Computed values

TaAu4 in I4/m was studied in optB88-vdW, where its lowest optical phonon at the zone centre (negative if imaginary) equals 74.25 cm⁻¹.

Ga5AlN2Sb4 in P3m1 was studied in r2SCAN, where its lowest optical phonon at the zone centre (negative if imaginary) equals -74.92 cm⁻¹.